DD-RSH-CAM gives interstitial Ti in ZrO2 (P42/nmc) (remark: a lower state may be missing; less sure for a partly filled d or f shell; this method missed its lab check) a trap level E_t − E_v (+2/+1) of 4.99 eV, a trap depth E_c − E_t (+2/+1) of 1.68 eV, a trap level E_t − E_v (+1/0) of 5.25 eV and a trap depth E_c − E_t (+1/0) of 1.41 eV.
r2SCAN+rVV10 with HSE06 band edges predicts that Zn_i in zincblende aluminum antimonide (remark: a charge may not be stable; a lower state may be missing; spin-orbit coupling matters here, and is left out) has a trap level E_t − E_v (+2/+1) of 0.20 eV and a trap depth E_c − E_t (+2/+1) of 1.56 eV.
DFT-HSE06 gives Te on O's site in monoclinic HfO2 (P21/c) (in its lowest form at each charge) (remark: not checked against measurements) a trap level E_t − E_v (+2/0) of 2.90 eV, a pressure coefficient of ε(+2/0) − E_V of -5 meV/GPa and a d[E_C − ε(+2/0)]/dP of 5 meV/GPa.
G₀W₀@r2SCAN + r2SCAN+rVV10 relaxation energies predicts that H_i in 2H-tungsten diselenide (P6_3/mmc) (remark: a charge may not be stable; not converged with the cell's size; not checked against measurements) has a trap level E_t − E_v (0/−1) of 1.50 eV.
rev-vdW-DF2 predicts that Y adsorbed on free-standing single-layer InSe (remark: the same atoms are lower as another defect; such values missed their lab check) has a trap level E_t − E_v (+1/0) of 1.22 eV, a trap depth E_c − E_t (+1/0) of 0.25 eV, a defect level ε(+1/0) with respect to the vacuum level of -4.94 eV, a trap level E_t − E_v (0/−1) of 1.56 eV, a trap depth E_c − E_t (0/−1) of -0.10 eV and a defect level ε(0/-1) with respect to the vacuum level of -4.60 eV.
dielectric-dependent range-separated hybrid r2SCAN gives Pd on Se's site in free-standing monolayer 2H-MoSe2 (remark: such values missed their lab check) a trap level E_t − E_v (0/−1) of 2.06 eV, a trap depth E_c − E_t (0/−1) of 0.38 eV and a defect level ε(0/-1) with respect to the vacuum level of -3.92 eV.
r2SCAN with HSE06 band edges predicts that B_i in ferroelectric lithium tantalate (R3c) (remark: a lower state may be missing; the host's gap is unsure) has a trap level E_t − E_v (+3/+1) of 4.62 eV, a trap depth E_c − E_t (+3/+1) of 0.81 eV, a trap level E_t − E_v (+1/−1) of 5.00 eV and a trap depth E_c − E_t (+1/−1) of 0.44 eV.
r2SCAN+rVV10 + SOC gives W-site Ta in free-standing 2H-WTe2 single layer (remark: a carrier spreads over the cell; such values missed their lab check) a trap level E_t − E_v (0/−1) of 0.32 eV, a trap depth E_c − E_t (0/−1) of 0.54 eV and a defect level ε(0/-1) with respect to the vacuum level of -4.27 eV.